DFT results

Q: What does HSE06 on r2SCAN geometries give for a Zn atom (bonded to 4 O; 2.62 Å from the defect) at interstitial H (charge +1; as a hydroxyl; nearest metals Ga at 2.4 Å, Zn at 2.5 Å, Zn at 2.6 Å, In at 2.9 Å and Zn at 2.9 Å) in amorphous InGaZnO$_{4}$ cooled from the melt at 270 K/ps (remark: such values missed their lab check; a learned potential made the glass; includes a lasting rearrangement of the glass)?
A: The quadrupole coupling C_Q of ⁶⁷Zn is 39.1 MHz.